Simulation summary

HSE06 run on zinc aluminate spinel finished: calculated smallest direct band-gap energy Eg,dir = 5.98 eV, calculated density = 4.62 g/cm3, energy relative to the most stable decomposition products = -70 meV/atom [experiment: density 4.62 g/cm³ (gahnite, 298 K)]
HSE06 run on Ca2MgP2 (P21/c, No. 14) finished: calculated smallest direct band-gap energy Eg,dir = 2.20 eV
r2SCAN+rVV10 run on Ba2CaI3Br3 (P3, No. 143) finished: calculated smallest direct band-gap energy Eg,dir = 4.21 eV
r2SCAN+rVV10 run on BiSnO2Br (I4mm, No. 107) finished: calculated smallest direct band-gap energy Eg,dir = 2.03 eV
HSE06 run on Cu4SiAs2P6 (P-1) finished: calculated smallest direct band-gap energy Eg,dir = 1.81 eV, calculated density = 4.58 g/cm3, energy relative to the most stable decomposition products = 21 meV/atom
HSE06 run on ZrSn2S6 (P-31m, No. 162) finished: calculated smallest direct band-gap energy Eg,dir = 1.64 eV
HSE06 run on Bi2O2(NO2)Cl (Cmm2, No. 35) finished: calculated smallest direct band-gap energy Eg,dir = 3.26 eV
r2SCAN+U run on SmMoO4 (C2/c, No. 15) (remark: 4f levels left out) finished: calculated smallest direct band-gap energy Eg,dir = 2.26 eV
r2SCAN+U run on Rb2NiF5 (P4/mmm, No. 123) finished: calculated smallest direct band-gap energy Eg,dir = 1.92 eV
HSE06 run on double perovskite Ba2NiMoO6 (Fm-3m) finished: calculated smallest direct band-gap energy Eg,dir = 3.88 eV, calculated density = 6.71 g/cm3
HSE06+D3 run on bismuth orthoborate (P6322, No. 182) finished: calculated smallest direct band-gap energy Eg,dir = 4.30 eV, calculated density = 6.92 g/cm3
HSE06 run on Be4ReN5 (P21) finished: calculated smallest direct band-gap energy Eg,dir = 2.72 eV